Computed values

Calculations on Ca2NiSn2(20-1) (C2/m) (Ca-terminated, with Ca and Sn beneath) with DFT (r2SCAN) yield a WF of 2.75 eV.
With DFT (r2SCAN), we obtain for filled skutterudite BaRu4Sb12(110) (Sb-terminated, with 2 Sb beneath) a WF of 4.28 eV.
Calculations on gadolinium dodecaboride(100) (Fm-3m) (terminated by 4 B, with 4 B beneath) with DFT (r2SCAN) yield a WF of 5.23 eV.
Calculations on HfRuGe(11-21) (P-62m) (terminated by 2 Ge, with 2 Hf beneath) with DFT (r2SCAN) yield a WF of 4.31 eV.
With DFT (r2SCAN), we obtain for Er5Mg24(211) (I-43m) (Er-terminated, with 2 Mg beneath) a WF of 3.32 eV.
Calculations on Co5Ni(10-10) (P-62m) (terminated by 2 Co, with CoNi beneath) with DFT (r2SCAN) yield a WF of 4.42 eV.
With DFT (r2SCAN), we obtain for Mg2TiIr5B2(110) (P4/mbm) (terminated by a half-occupied layer of Ti, with MgIr2 beneath) a WF of 3.24 eV.
With DFT (r2SCAN), we obtain for the (10-11) surface of LaAl2Ge2 (P-3m1) (ending in Al over Ge) a WF of 3.33 eV.